First-principles data

## the aqueous cleavage of the Ge-H bond of GeF3-H by HF, 3 further explicit waters, etchant at 1 mol/L, associative path
B3LYP-D4/C-PCM results
remark: this method missed its lab check; ωB97M-V's barriers for Ge and SiGe are far above those from measured etch rates
ΔG(lower → upper point) at T = 25 °C using the barrier-determining pair from ωB97M-V: 102.2 kJ mol⁻¹

## 4H-SiC, substitutional Cu impurity at the Si site, at the h site of Si, total magnetic moment 1 μ_B for q = -2 and 0 μ_B for q = -3
DFT-HSE06 results
remark: such barriers missed their lab check, and real ones can be far lower
height of the crossing point above the initial-state minimum in the configuration coordinate diagram, electron capture at q = -2: 0.01 eV
ΔEb for e⁻ capture (Marcus), initial charge state -2: 0.01 eV

## Co (P63/mmc), unsupported nanowire of diameter 1.05 nm with its axis along [0001], made, 33 atoms per unit cell
r2SCAN on rescaled PBEsol geometries results
remark: a lower magnetic state may have been missed
Fermi-level DOS per atom: 0.752 states/(eV atom)

## 8-formula-unit SrTiO3 perovskite supercell with 4 La substituted for Sr and 4 Ga for Ti, one quasi-random realization, no residual stress
DFT (LDA) results
remark: not checked against measurements
ΔE vs. 0.5 SrTiO3 (perovskite) + 0.5 LaGaO3 (perovskite): 5.3 meV per formula unit

## ZnGaInO4 (P2/m), substitutional Pt impurity at the Ga site, cation-ordered structure, total magnetic moment 1 μB for q = +2 and 0 μB for q = +1
DFT-r2SCAN results
remark: one charge would lose its carrier to a band
ΔQ (+2/+1): 2.71 amu^½ Å
max. atomic displacement, +2/+1: 0.12 angstrom

## Ti (P63/mmc), in tension along [2-1-10], other stresses relaxed
DFT-r2SCAN results
remark: in r2SCAN the structure is unstable, or nearly so, even before it's strained
d(Ti–Ti) (most elongated Ti–Ti bond, tensile strain ε = 0%): 2.936 angstrom
d(Ti–Ti) (most elongated Ti–Ti bond, tensile strain ε = 1%): 2.965 angstrom
d(Ti–Ti) (most elongated Ti–Ti bond, tensile strain ε = 2.5%): 3.009 angstrom
d(Ti–Ti) (most elongated Ti–Ti bond, tensile strain ε = 5%): 3.083 angstrom
d(Ti–Ti) (most elongated Ti–Ti bond, tensile strain ε = 6.2%): 3.119 angstrom
d(Ti–Ti) (most elongated Ti–Ti bond, tensile strain ε = 7.5%): 3.156 angstrom

## gas-phase reaction MoEt6 + NH3 → MoEt5(NH2) + C2H6
CCSD(T)//PBE0-D3(BJ) results
remark: not checked against measurements; the barrier from the reactants' complex may be much higher
enthalpy of activation at 298 K (one step, relative to separated reactants): 97.7 kJ mol⁻¹

## amorphous indium zinc oxide with an atomic In:Zn ratio of 1:5, Zn atom (bonded to 4 O; 3.63 Å from the defect) at interstitial H (charge -1; as a hydroxyl; nearest metals Zn at 2.3 Å, Zn at 2.3 Å, Zn at 2.6 Å, Zn at 2.7 Å and Zn at 2.9 Å)
DFT-r2SCAN results
remark: such values missed their lab check; a learned potential made the glass; it may ionize in a larger cell; metals trap two of the electrons, and in HSE06 such forms are almost never as stable as charge +1
⁶⁷Zn C_Q: 19.3 MHz
quadrupolar asymmetry parameter ηQ: 0.76

## gaseous Nb(NtBu)H2⁺, triplet, rearranged, cation of: (tert-butylimido)dihydridoniobium
ωB97X-D3(BJ) results
remark: a ground state's spin is unsure
Hirshfeld atomic charge of Nb: 0.87 e
Hirshfeld Nα − Nβ for the Nb atom: 1.88

## diamond cubic Si, complex formed by substitutional N and substitutional B, ground-state configuration in each charge state
DFT-HSE06 results
Ω_rel for q = -1 with EF at the valence-band maximum: -31.2 Å^3
charge-state -1 relaxation volume, Fermi level pinned to the conduction band edge: -28.3 Å^3
linear strain dependence of the formation energy under in-plane biaxial tension on (001), defect charge -1, Fermi level pinned at the valence band edge: 240 meV/%
strain sensitivity of the defect formation energy under [110] uniaxial tensile stress, signed minimum over orientations (q = -1, Fermi level at VBM): 34 meV/%
max. dE_f/dε over orientations (uniaxial stress ∥ [110], tensile ε > 0, q = -1, EF = E_VBM): 190 meV/%

## the gas-phase dissociation SnCl3(NHMe)⁻ → SnCl3 + NHMe⁻
ωB97M-V//ωB97X-D3(BJ) results
remark: not checked against measurements
energy of dissociation at 0 K: 4.36 eV

## wz-AlN:Be,Si with 4.17% Be and 4.17% Si as percentages of all cation sites, no applied stress, one SQS realization with cell contents Al44Be2Si2N48, uniformly poled (one domain)
r2SCAN+rVV10 results
clamped-ion contribution to the piezoelectric constant e33: -0.44 C/m2
internal-strain contribution to the piezoelectric constant e33: 1.91 C/m2
elastic stiffness coefficient C33, clamped-ion contribution: 482 GPa